Task: estimate the r2SCAN result for Rh at the Ga position in 3C-gallium(III) phosphide (total magnetic moment 3 μB for q = -1 and 2 μB for q = -2) (remark: from an extrapolated curve; such barriers missed their lab check, and real ones can be far lower).
Answer: classical barrier to electron trapping by the defect in charge state -1, from configuration-coordinate curves 0.04 eV

Task: estimate the DD-r2SCAN result for Ca on Ga's site next to a vacancy of O in beta-Ga2O3 [C2/m] (on the O site with 3 Ga neighbours at a mean 1.91 Å and the Ga site with 6 O neighbours at a mean 2.00 Å, net spin 1 μB at charge 0 and 0 μB at charge -1, in a metastable form at charge -1) (remark: one charge is never the lowest (negative U); such barriers missed their lab check, and real ones can be far lower).
Answer: classical barrier to electron trapping by the defect in charge state 0, from configuration-coordinate curves 0.01 eV and Marcus electron-capture barrier, q = 0 0.00 eV

Q: What does HSE06 give for Sr on Hf's site next to a vacancy of O in monoclinic HfO2 [P21/c] (on the O site with 3 Hf neighbours at a mean 2.08 Å, net spin 0 μB at charge +2 and 1 μB at charge +1, in a metastable form at charge +1) (remark: one charge is never the lowest (negative U); the carrier changes its orbital on the way; the host also self-traps holes; such barriers missed their lab check, and real ones can be far lower)?
A: The Eb,p (classical, CC diagram, q = +1 before capture) is 1.65 eV and the activation barrier for capture of a hole at charge +1, Marcus model is 1.28 eV.

Q: What does DD-r2SCAN give for a complex of Ga at the Al position and a N monovacancy in 2H-aluminum nitride (N↑ − N↓ equivalent to 0 μB at q = -1 and 1 μB at q = -2, higher-lying local minimum at q = -1) (remark: a lower electronic state was found; such barriers missed their lab check, and real ones can be far lower)?
A: The classical barrier to electron trapping by the defect in charge state -1, from configuration-coordinate curves is 0.00 eV and the Marcus electron-capture barrier, q = -1 is 0.00 eV.

Q: What does HISS give for the Al self-interstitial in α-aluminum oxide [R-3c, No. 167] (N↑ − N↓ equivalent to 1 μB at q = 0 and 0 μB at q = -1, higher-lying local minimum at q = -1) (remark: the carrier changes its orbital on the way; such barriers missed their lab check, and real ones can be far lower)?
A: The classical barrier to electron trapping by the defect in charge state 0, from configuration-coordinate curves is 0.06 eV and the Marcus electron-capture barrier, q = 0 is 0.05 eV.

Task: estimate the HISS result for C in an interstitial position in diamond cubic silicon (total magnetic moment 1 μB for q = +1 and 0 μB for q = 0) (remark: such barriers missed their lab check, and real ones can be far lower).
Answer: classical barrier to electron trapping by the defect in charge state +1, from configuration-coordinate curves 1.07 eV, Marcus electron-capture barrier, q = +1 1.07 eV, Eb,p (classical, CC diagram, q = 0 before capture) 0.34 eV and activation barrier for capture of a hole at charge 0, Marcus model 0.26 eV

Q: What does DD-r2SCAN give for Mo at the Zn position in wurtzite zinc(II) oxide [P63mc, No. 186] (total magnetic moment 1 μB for q = +3 and 2 μB for q = +2) (remark: from an extrapolated curve; such barriers missed their lab check, and real ones can be far lower)?
A: The classical barrier to electron trapping by the defect in charge state +3, from configuration-coordinate curves is 0.18 eV.

Q: What does r2SCAN give for Ta in an interstitial position in α-gallium(III) nitride (N↑ − N↓ equivalent to 1 μB at q = +2 and 0 μB at q = +1, higher-lying local minimum at q = +2) (remark: the same atoms are lower as another defect; the carrier changes its orbital on the way; such barriers missed their lab check, and real ones can be far lower)?
A: The classical barrier to electron trapping by the defect in charge state +2, from configuration-coordinate curves is 0.03 eV and the Marcus electron-capture barrier, q = +2 is 0.02 eV.

Task: estimate the DD-r2SCAN result for Ni at the B position in c-boron arsenide (total magnetic moment 2 μB for q = -1 and 1 μB for q = -2) (remark: from an extrapolated curve; such barriers missed their lab check, and real ones can be far lower).
Answer: classical barrier to electron trapping by the defect in charge state -1, from configuration-coordinate curves 0.01 eV

Task: estimate the HISS result for a complex of Ga at the Si position and H in an interstitial position in 4H-silicon carbide (k configuration on the Si sublattice, M(q = -1) = 1 μ_B, M(q = -2) = 0 μ_B) (remark: one charge is never the lowest (negative U); the pair isn't bound at some charges; such barriers missed their lab check, and real ones can be far lower).
Answer: classical barrier to electron trapping by the defect in charge state -1, from configuration-coordinate curves 0.21 eV, Marcus electron-capture barrier, q = -1 0.25 eV and activation barrier for capture of a hole at charge -2, Marcus model 0.33 eV

Q: What does HSE06 give for C on Si's site in beta-Si3N4 [P63/m] (net spin 0 μB at charge -2 and 1 μB at charge -3) (remark: one charge is never the lowest (negative U); one vibration describes it poorly; such barriers missed their lab check, and real ones can be far lower)?
A: The classical barrier to electron trapping by the defect in charge state -2, from configuration-coordinate curves is 1.04 eV.

Task: estimate the HISS result for Sr on Hf's site in HfZrO4 [Pc] (net spin 0 μB at charge 0 and 1 μB at charge -1) (remark: a lower electronic state was found; one charge is never the lowest (negative U); from an extrapolated curve; such barriers missed their lab check, and real ones can be far lower).
Answer: classical barrier to electron trapping by the defect in charge state 0, from configuration-coordinate curves 0.01 eV and Marcus electron-capture barrier, q = 0 0.03 eV